First-principles data

[r²SCAN] Ca4V2O9 (space group P-3c1): mean Bader charge (Ca) = 1.58 e, mean Bader charge (V) = 2.36 e, mean Bader charge (O) = -1.23 e
[r²SCAN] Mg-Ag-Sn-Bi compound Mg2Ag7Sn2Bi (space group #65): mean Bader charge (Mg) = 1.55 e, mean Bader charge (Ag) = -0.34 e, mean Bader charge (Sn) = -0.40 e, mean Bader charge (Bi) = 0.11 e